r2SCAN gives CdTiAlGa in Pmm2 (2 + 2 superlattice) (remark: doubtful: differences from other cells or methods may come from unequal k-meshes, smearings or other settings) a Hill shear modulus of 63.58 GPa and a Hill-averaged Young's modulus of 158.7 GPa. MACE-MPA-0 (machine-learned potential) gives Ni6SiGe in R-3m (2 + 2 superlattice) a Hill shear modulus of 87.34 GPa, a Hill-averaged Young's modulus of 228.2 GPa, a Poisson's ratio from the Hill-averaged bulk and shear moduli of 0.306, a polycrystalline P-wave velocity of 6.079 km/s, a speed of sound (shear waves, polycrystal) of 3.212 km/s and a θ_D^el of 479.2 K. PET-MAD-S 1.6 (machine-learned potential) gives MoWBC2 in Pmm2 (2 + 2 superlattice) a Hill shear modulus of 130.7 GPa, a Hill-averaged Young's modulus of 345.4 GPa, a Poisson's ratio from the Hill-averaged bulk and shear moduli of 0.321, a polycrystalline P-wave velocity of 6.619 km/s, a speed of sound (shear waves, polycrystal) of 3.398 km/s and a θ_D^el of 540.2 K. PET-OMat-S (machine-learned potential) gives HfCu3 in Pm-3m a Hill shear modulus of 25.42 GPa, a Hill-averaged Young's modulus of 71.25 GPa, a C11 of 136.0 GPa, a C12 of 113.0 GPa, a C44 of 42.88 GPa and an ω_max(Γ) of the simulation cell of 162.3 cm⁻¹. MACE-MPA-0 (machine-learned potential) predicts that La2ZrTiSiGe in P222 (2 + 2 superlattice) has a Hill shear modulus of 26.18 GPa, a Hill-averaged Young's modulus of 67.90 GPa, a Poisson's ratio from the Hill-averaged bulk and shear moduli of 0.297, a polycrystalline P-wave velocity of 3.872 km/s, a speed of sound (shear waves, polycrystal) of 2.081 km/s and a θ_D^el of 240.8 K. EAM (force field) predicts that Fe2Pd3Au in Cmmm has a Hill shear modulus of 52.49 GPa, a Hill-averaged Young's modulus of 143.6 GPa, a Poisson's ratio from the Hill-averaged bulk and shear moduli of 0.368, a polycrystalline P-wave velocity of 4.519 km/s, a speed of sound (shear waves, polycrystal) of 2.064 km/s and a θ_D^el of 286.6 K. PET-OMat-S (machine-learned potential) predicts that HfZrTi2Ir2 in Imm2 (1 + 1 superlattice) has a Hill shear modulus of 74.94 GPa, a Hill-averaged Young's modulus of 196.3 GPa, an ω_max(Γ) of the simulation cell of 368.1 cm⁻¹, a Poisson's ratio from the Hill-averaged bulk and shear moduli of 0.310, a polycrystalline P-wave velocity of 4.791 km/s and a speed of sound (shear waves, polycrystal) of 2.515 km/s. r2SCAN predicts that InGaAs2 in P3m1 (1 + 1 superlattice) has a Hill shear modulus of 34.32 GPa, a Hill-averaged Young's modulus of 86.93 GPa, a Poisson's ratio from the Hill-averaged bulk and shear moduli of 0.267, an empirical Vickers hardness estimate of 5.182 GPa, a polycrystalline P-wave velocity of 4.460 km/s and a speed of sound (shear waves, polycrystal) of 2.516 km/s. MEAM (force field) gives L10 NiFe in P4/mmm a Hill shear modulus of 70.91 GPa, a Hill-averaged Young's modulus of 188.0 GPa, a C11 of 332.9 GPa, a C12 of 90.92 GPa, a C13 of 111.0 GPa and a C33 of 325.6 GPa. PET-MAD-S 1.6 (machine-learned potential) gives Ba2Ga6SiGe in Amm2 (1 + 1 superlattice) a Hill shear modulus of 25.01 GPa, a Hill-averaged Young's modulus of 64.44 GPa, a Poisson's ratio from the Hill-averaged bulk and shear moduli of 0.288, a polycrystalline P-wave velocity of 3.760 km/s, a speed of sound (shear waves, polycrystal) of 2.051 km/s and a θ_D^el of 242.4 K. vdW-DF2 gives BaSrPb4 in P2/m (1 + 1 superlattice) a Hill shear modulus of 12.17 GPa, a Hill-averaged Young's modulus of 31.50 GPa, a Poisson's ratio from the Hill-averaged bulk and shear moduli of 0.294, a polycrystalline P-wave velocity of 2.416 km/s, a speed of sound (shear waves, polycrystal) of 1.305 km/s and a θ_D^el of 125.9 K. PET-MAD-S 1.6 (machine-learned potential) predicts that Mo2RuPtSi2 in Pmc2_1 (1 + 1 superlattice) has a Hill shear modulus of 80.53 GPa, a Hill-averaged Young's modulus of 216.2 GPa, an ω_max(Γ) of the simulation cell of 426.3 cm⁻¹, a Poisson's ratio from the Hill-averaged bulk and shear moduli of 0.343, a polycrystalline P-wave velocity of 5.613 km/s and a speed of sound (shear waves, polycrystal) of 2.746 km/s. MACE-MPA-0+D3(BJ) (machine-learned potential) gives CuHg2BSe4 in I-4 a Hill shear modulus of 17.33 GPa, a Hill-averaged Young's modulus of 47.75 GPa, a C11 of 86.13 GPa, a C12 of 62.01 GPa, a C13 of 58.17 GPa and a C33 of 66.89 GPa. PET-OMat-S (machine-learned potential) predicts that Au3GaSe4 in I-42m has a Hill shear modulus of 13.97 GPa, a Hill-averaged Young's modulus of 39.08 GPa, a C11 of 73.73 GPa, a C12 of 60.49 GPa, a C13 of 59.42 GPa and a C33 of 76.14 GPa. PET-OMat-S+D3(BJ) (machine-learned potential) gives BeAlGaTe4 in P1 (2 + 2 superlattice) a Hill shear modulus of 26.15 GPa, a Hill-averaged Young's modulus of 64.27 GPa, a Poisson's ratio from the Hill-averaged bulk and shear moduli of 0.229, a polycrystalline P-wave velocity of 3.768 km/s, a speed of sound (shear waves, polycrystal) of 2.234 km/s and a θ_D^el of 242.9 K. WC gives YScN2 in P4/mmm (1 + 1 superlattice) a Hill shear modulus of 140.3 GPa, a Hill-averaged Young's modulus of 336.4 GPa, a Poisson's ratio from the Hill-averaged bulk and shear moduli of 0.199, a polycrystalline P-wave velocity of 8.460 km/s, a speed of sound (shear waves, polycrystal) of 5.187 km/s and a θ_D^el of 727.1 K. PET-MAD-S 1.6 (machine-learned potential) predicts that Zr2Cu2SnSiP2 in P-4m2 has a Hill shear modulus of 74.66 GPa, a Hill-averaged Young's modulus of 186.9 GPa, a C11 of 232.7 GPa, a C12 of 89.59 GPa, a C13 of 76.99 GPa and a C33 of 186.3 GPa. LDA predicts that BaSrO2 in P-6m2 (1 + 1 superlattice) has a Hill shear modulus of 41.67 GPa, a Hill-averaged Young's modulus of 108.6 GPa, a Poisson's ratio from the Hill-averaged bulk and shear moduli of 0.303, a polycrystalline P-wave velocity of 4.936 km/s, a speed of sound (shear waves, polycrystal) of 2.624 km/s and a θ_D^el of 335.4 K. PET-OMat-S+D3(BJ) (machine-learned potential) gives Cs2AuCuSe2 in C2/m a Hill shear modulus of 5.53 GPa, a Hill-averaged Young's modulus of 14.84 GPa, a Poisson's ratio from the Hill-averaged bulk and shear moduli of 0.343, a polycrystalline P-wave velocity of 2.124 km/s, a speed of sound (shear waves, polycrystal) of 1.039 km/s and a θ_D^el of 104.3 K. PBEsol predicts that GeSe2 in I-42d has a Hill shear modulus of 11.31 GPa, a Hill-averaged Young's modulus of 28.20 GPa, a C11 of 35.42 GPa, a C12 of -0.54 GPa, a C13 of 21.77 GPa and a C33 of 36.70 GPa. In experiments on GeSe2 (amorphous), the shear modulus is 10 GPa and the Young's modulus is 27.5 GPa. MACE-MPA-0 (machine-learned potential) gives LaRuAl3 in Pm-3m a Hill shear modulus of 52.69 GPa, a Hill-averaged Young's modulus of 133.0 GPa, a C11 of 259.5 GPa, a C12 of 10.34 GPa, a C44 of 27.02 GPa and a Poisson's ratio from the Hill-averaged bulk and shear moduli of 0.263. r2SCAN gives Hg2SeS in P-4m2 (1 + 1 superlattice) a Hill shear modulus of 12.93 GPa, a Hill-averaged Young's modulus of 35.89 GPa, a Poisson's ratio from the Hill-averaged bulk and shear moduli of 0.388, a polycrystalline P-wave velocity of 3.046 km/s, a speed of sound (shear waves, polycrystal) of 1.302 km/s and a θ_D^el of 144.5 K. MACE-MPA-0+D3(BJ) (machine-learned potential) predicts that Hg3ZnSeSTe2 in P3m1 (1 + 1 superlattice) has a Hill shear modulus of 12.15 GPa, a Hill-averaged Young's modulus of 33.50 GPa, a C11 of 62.62 GPa, a C12 of 39.27 GPa, a C13 of 32.78 GPa and a C33 of 79.30 GPa. PET-OMAD-S (machine-learned potential) predicts that Cs3RbK2BiAs in P3m1 (1 + 1 superlattice) has a Hill shear modulus of 5.97 GPa, a Hill-averaged Young's modulus of 15.08 GPa, a C11 of 19.37 GPa, a C12 of 8.31 GPa, a C13 of 4.91 GPa and a C33 of 20.62 GPa.